DFT results

- AlTeI (P21/c): HSE cell volume per atom 40.1 Å3/atom
- LaGeSi (I41md), (112) surface: r²SCAN (remark: on the Ge side of (112), next to La and Si) activation barrier E_a for H2(ads) dissociation calculated with the r2SCAN functional 0.67 eV, activation barrier E_a for dissociative adsorption of H2(g) calculated with the r2SCAN functional 0.539 eV, r2SCAN energy of H2 fragments coadsorbed on neighboring sites 0.51 eV, E_TS for H2 dissociation in r2SCAN 0.54 eV
- Sn3AgLa3 (C2/m): r²SCAN magnetization M 0.00 μB per atom
- palladium diantimonide (Pa-3): r²SCAN+rVV10 magnetization M 0.00 μB per atom
- MgY2Ge2 (P4/mbm): r²SCAN D_calc 5.16 g/cm^3, E_compound − E_competing phases -26 meV atom⁻¹, cohesive energy per atom 4.42 eV/atom, DOS at E_F 0.25 per eV per atom
- Cd2Ge2As3P (C2): DD-RSH-CAM with spin-orbit coupling calculated band-gap energy 0.84 eV
- Zr7O8N4 (P1): HSE calculated band-gap energy 4.10 eV
- In3Rh2Sc3 (P-62m): r²SCAN bulk modulus B 100 GPa